Computed values

Calculations on Bi4 Br2 Ru1 (I4/m) (biaxially strained by +3% in the (110) plane, cell otherwise fixed) with r2SCAN+D3(BJ) yield a calculated VBM–CBM gap of 1.13 eV.
Calculations on Hg6 S1 Se4 Te1 (C222) (at the lattice parameters of Cd6Se4TeS) with TPSSh yield a calculated VBM–CBM gap of 0.25 eV.
With HISS, we obtain for O17 Ti9 (P-1) a calculated VBM–CBM gap of 0.00 eV.
Calculations on Nb2CN (P-3m1) (+1.5% biaxial strain in the (10-10) plane, other dimensions held) with r2SCAN yield a calculated VBM–CBM gap of 0.00 eV.
With HSE06, we obtain for Ru4 V3 Zn1 (R-3m) a calculated VBM–CBM gap of 0.00 eV.
Calculations on Hg1 Sb1 Te2 (Amm2) with PBEsol yield a calculated VBM–CBM gap of 0.00 eV.
Calculations on D1a WNi4 (+2.4% axial strain along [110] at fixed cross-section) with r2SCAN yield a calculated VBM–CBM gap of 0.00 eV.
Calculations on Y2Pd2Co (Immm) (at 15 GPa) with MS1 yield a calculated VBM–CBM gap of 0.00 eV.
Calculations on Cu4 Mn1 S7 Si2 (C2) with HSE06 yield a calculated VBM–CBM gap of 2.56 eV.
With LDA, we obtain for Mg4 S1 Se3 (Pmn21) a calculated VBM–CBM gap of 2.72 eV.
With HSE06, we obtain for Pb4GeS5 (I4) (-2.4% biaxial strain in the (001) plane, other dimensions held) a calculated VBM–CBM gap of 0.90 eV.
Calculations on Al3 Co3 Mo1 Ti1 (P-4m2) with PBEsol+SOC yield a calculated VBM–CBM gap of 0.00 eV.
With r2SCAN, we obtain for Cd1 Pb3 Se1 Te3 (Cm) (P = 6 GPa) a calculated VBM–CBM gap of 0.43 eV.
With PBEsol0, we obtain for Sc6MoO12 (R-3) a calculated VBM–CBM gap of 4.73 eV.
With HISS, we obtain for a sheet of Hf3TiS8 (-3% biaxial strain in its plane) a calculated VBM–CBM gap of 1.62 eV.
With HSE06, we obtain for Co2 Mg3 Y2 (Cmmm) (+2.4% [100]/[010] shear strain) a calculated VBM–CBM gap of 0.00 eV.
Calculations on C18H12N4 (P-1) (at 1 GPa) with HSE06+D3(BJ) yield a calculated VBM–CBM gap of 2.07 eV.
With HSE03, we obtain for Ga3 Pt5 (Pbam) a calculated VBM–CBM gap of 0.00 eV.
With PBEsol, we obtain for PbCdSnTe3 (P3m1) a calculated VBM–CBM gap of 0.00 eV.
With r2SCAN, we obtain for Co1 Nb1 Ru3 Ta3 (Amm2) (+1.5% [100]/[001] shear strain) a calculated VBM–CBM gap of 0.00 eV.
Calculations on Ge3 S2 Te4 (P3m1) (P = 2 GPa) with N12-SX yield a calculated VBM–CBM gap of 0.00 eV.
Calculations on Co1 Cu4 Ti3 (P4mm) (+5.4% [110]/[001] shear strain) with LDA yield a calculated VBM–CBM gap of 0.00 eV.
Calculations on andalusite (Al2SiO5) with r2SCAN0 yield a calculated VBM–CBM gap of 7.93 eV. In the lab, it shows a band gap of 9.2 eV (andalusite, 300 K, normal-incidence specular reflectance).
With HSE06, we obtain for CaK2I4 (C2/m) (on the lattice of CaTl2I4) a calculated VBM–CBM gap of 4.61 eV.